Task: estimate the CCSD(T)//ωB97X-D3(BJ) result for the dipolar dissociation (DD) channel e⁻ + SbClBr2 → Br⁻ + [SbClBr]⁺ + e⁻ (gas phase) (remark: not checked against measurements).
Answer: thermochemical threshold energy at 0 K 7.65 eV

Q: What does LAK on r2SCAN geometries give for an O atom (bonded to 2 In and 1 Ga; to 1 In, 1 Ga and 1 Zn without the defect; 3.81 Å from the defect) at an O vacancy holding two H (charge +2; as one H on metal and a hydroxyl; the missing O was bonded to 2 In and 2 Zn; nearest metals Zn at 1.9 Å, Zn at 2.0 Å, In at 2.3 Å, In at 2.7 Å and Ga at 3.5 Å) in a-InGaZnO4 at a low density of 5.24 g/cm³ (remark: such values missed their lab check; a learned potential made the glass)?
A: The quadrupole coupling C_Q of ¹⁷O is -2.51 MHz.

Q: What does CCSD(T)//ωB97X-D3(BJ) give for the gas-phase dissociative electron attachment e⁻ + SeMe(SH) → Se(SH) + CH3⁻ (remark: not checked against measurements)?
A: The thermochemical threshold energy at 0 K is 2.32 eV.

Q: What does r2SCAN+rVV10 on rescaled rev-vdW-DF2 geometries give for substitutional Cl on one Si site 1.5 Å below the Si-terminated IrSi(011) surface (axes b < a < c) (remark: the same calculation in rev-vdW-DF2 missed its lab check on pure metals; metastable, as the impurity lies over 1 eV lower away from the site; reference state: a whole plane shifted sideways, so it may depend on the slab's size)?
A: The segregation energy (from the like site 4.5 Å deep, negative if this site is favored) is -0.11 eV.

Q: What does PBEsol on rescaled r2SCAN geometries give for a suspended (11-20)-oriented film, 1.1 nm in thickness, of Os [#194] (8 atomic layers) (remark: not checked against measurements; the relaxation wasn't fully converged)?
A: The excess energy over the bulk crystal (0 K) is 0.734 eV/atom and the excess energy per nominal surface area (0 K) is 4.62 J/m².

Task: estimate the r²SCAN result for interstitial H in amorphous In-Ga oxide (In:Ga = 1:2) (remark: a learned potential made the glass; not checked against measurements; in r2SCAN it would probably ionise first at some sites).
Answer: standard deviation over sites of the lowest single-hop barrier (charge -1, H moves among the metals) 0.35 eV

Task: estimate the PBEsol ΔSCF on r2SCAN+rVV10 geometries result for a surface Ru atom (bonded to O and 9 Ru, and to Mo of the adsorbate; 1.2 Å below the adsorbate-free surface's top heavy atom; one of 2 alike) beside reacted Mo(C6H6)2 (split into C6H6Mo (on O and Ru) and C6H6 (with no bond to the surface)) on Ru(0001) slab with an ordered (2×2) overlayer of O adatoms in threefold hcp positions (¼ monolayer) (coverage 0.99 per nm²) (remark: its lab check passed, but had no case like this; other products may be lower).
Answer: core-level Ru 3d5/2 binding energy (from the Fermi level, calibrated to one measured line) 280.07 eV and core-level Ru 3d5/2 binding-energy shift (relative to the substrate's own line) 0.07 eV

Task: estimate the r2SCAN+rVV10 result for the reaction O-H* + InMe3 → O-InMe2* + CH4 (first ligand exchange) on hydroxylated monoclinic HfO2(001), with 7.6 bridging OH per nm² (1.06 nm² cell) (remark: this method missed its lab check on barriers).
Answer: activation barrier (from the adsorbed state) 0.49 eV, transition-state energy (relative to the separated reactants) -0.71 eV, reverse barrier (from the adsorbed products) 1.75 eV and overall barrier (largest rise from any state to a later one, desorption included) 0.49 eV

Task: estimate the HSE06+rVV10 on r2SCAN+rVV10 geometries result for one Li atom on a perfect InSe monolayer without a substrate (remark: the same calculation in r2SCAN+rVV10 missed its lab check; may not be converged).
Answer: binding energy (at its deepest site, against the free atom, positive if bound) 1.53 eV and energy relative to the free atom (at the transition state for passing through) -0.43 eV

Task: estimate the r2SCAN-D4//ωB97X-D3(BJ) result for the gas-phase dissociation SnMe3(OSiMe3) → SnMe2(OSiMe3) + CH3 (remark: not checked against measurements).
Answer: bond dissociation energy at 0 K 2.65 eV

Task: estimate the B3LYP-D4/C-PCM with no outer waters result for the [Ru(CH3N5)2(OH)2(H2O)2]⁺ cation in water (octahedral, doublet, ligand bound by 2 ring N, protonated at ring N ×2; ligand, in any protonation state: 5-aminotetrazolate).
Answer: highest harmonic wavenumber 3786 cm-1

Task: estimate the HSE06 (partly with r2SCAN force constants) + T-matrix and Boltzmann transport result for In on the Ga site (InGa) in α-GaN (neutral, averaged over directions) (remark: the same calculation in r2SCAN missed its lab check).
Answer: threshold defect concentration (lowering the lattice thermal conductivity at 300 K by 10%) 1.3e+19 cm⁻³ and threshold defect concentration (lowering the lattice thermal conductivity at 300 K by 50%) 2.2e+20 cm⁻³

Q: What does HSE06 ΔSCF on r2SCAN geometries give for a Ga atom (with a share of the trapped electrons; neighbours O at 1.85, 1.88 and 1.93 Å; nearest metal In at 2.56 Å; 4.25 Å from the defect) at interstitial H (charge -1; as a hydroxyl; nearest metals In at 2.7 Å, In at 2.7 Å, In at 2.7 Å, Ga at 2.8 Å and In at 3.2 Å) in a-In-Ga-O (cation ratio In:Ga = 3:1) (remark: not checked against measurements; a learned potential made the glass; metals trap two of the electrons, and in HSE06 such forms are almost never as stable as charge +1; includes a lasting rearrangement of the glass; without the cell's charged background, about 0.2 eV higher per unit of positive charge)?
A: The core-level Ga 2p binding-energy shift (relative to its element's mean in the defect-free film) is -0.19 eV.

Q: What does rev-vdW-DF2 give for Mo(N(CH3)2)2 adsorbed on Si-terminated Mo3Si(110)?
A: The net Bader charge on the adsorbate is -0.74 e, the work function change on adsorption (one adsorbate per 1.35 nm²) is -1.06 eV and the highest harmonic wavenumber of the adsorbate is 3001 cm-1.

Q: What does harmonic transition-state theory on RPBE//rev-vdW-DF2 give for the reaction COH* → OH* + C* on Al-terminated γ-TiAl(110)?
A: The log10 of the forward rate constant in s⁻¹ (200 °C) is 12.3, the log10 of the forward rate constant in s⁻¹ (300 °C) is 12.4, the log10 of the forward rate constant in s⁻¹ (400 °C) is 12.5 and the log10 of the backward rate constant in s⁻¹ (300 °C, per site at unit coverages) is -0.3.

Task: estimate the rev-vdW-DF2 result for the reaction CCHCHCHCCC* + O* → CCCHCHCCC* + OH* on Mo(110) (remark: this method missed its lab check; the barrier may be far too high, as the path may not begin at the reactant's lowest pose).
Answer: activation barrier from the separately adsorbed reactants 1.85 eV